Task: estimate the r²SCAN result for Hf$_{5}$Si$_{3}$ (0001) (space group P6$_{3}$/mcm, #193).
Answer: E$_{surf}$ 2.05 J m-2

Task: estimate the r²SCAN result for ordered AlAs$_{0.5}$P$_{0.5}$ (space group P$\bar{4}$m2, #115).
Answer: modulus of rigidity 48 GPa and Young's modulus 121 GPa

Task: estimate the r²SCAN result for ThBaN$_{2}$ (space group R$\bar{3}$m, #166).
Answer: formation energy from the elements -1.40 eV per atom

Q: What does r²SCAN give for Ca$_{2}$NH (space group R$\bar{3}$m, #166)?
A: The formation energy from the elements is -0.95 eV per atom.

Q: What does r²SCAN give for Ba$_{6}$N$_{3}$H$_{2}$Br (space group P$\bar{3}$m1, #164)?
A: The magnetic moment is 0.00 μB per atom.

Q: What does r²SCAN+DMFT at 600 K with a fixed double counting give for AlB2-type MnB2 (space group P6/mmm)?
A: The relative DMFT spectral weight of the magnetic ions at the poorer gap edge (taken as 0 for no gap or a gap set by a wide band) is 0.00 %.

Q: What does r²SCAN give for Zn$_{2}$Tb$_{3}$Nd (space group P2$_{1}$/m, #11)?
A: The mean atomic volume is 26.3 A^3/atom.

Q: What does r²SCAN give for Nb$_{3}$O (space group R$\bar{3}$c, #167)?
A: The mean atomic volume is 14.9 A^3/atom.

Task: estimate the r²SCAN result for antiperovskite CuCo$_{3}$N.
Answer: formation energy from the elements 0.05 eV per atom

Q: What does r²SCAN give for Mg$_{2}$SiO$_{4}$ (space group P$\bar{3}$m1, #164)?
A: The r2SCAN-calculated ε$_{inf}$ is 2.71.

Q: What does r²SCAN give for ordered Sr$_{0.5}$Ca$_{0.5}$F$_{2}$ (space group I4$_{1}$/amd, #141)?
A: The magnetic moment is 0.00 μB per atom.

Q: What does HSE06 give for ordered K$_{0.5}$Na$_{0.5}$OH (space group I4/mcm, #140)?
A: The theoretical minimum vertical gap between the valence and conduction bands is 5.48 eV.

Q: What does r²SCAN+rVV10 give for Mg2Cd2TeSe3 (space group C2)?
A: The volumetric mass density is 4.61 g/cm3, the energy above the convex hull of competing phases is 47 meV per atom and the atomization energy per atom is 3.10 eV per atom.

Q: What does AFQMC on cohesion (with the RPA's size correction) give for Cu$_{2}$CaS$_{2}$ (space group P$\bar{3}$m1, #164)?
A: The AFQMC atomization energy per atom is 4.08 eV per atom and the correlation fraction of the cohesive energy (E$_{coh}$^corr/E$_{coh}$) is 41 %.

Q: What does r²SCAN+U give for CrCaF$_{5}$ (100) (space group C2/c, #15)?
A: The E$_{surf}$ is 0.67 J m-2.

Q: What does r²SCAN give for PaLi$_{3}$Se$_{4}$ (space group P2/c, #13)?
A: The volumetric mass density is 5.30 g/cm3, the energy above the convex hull of competing phases is -46 meV per atom and the atomization energy per atom is 4.17 eV per atom.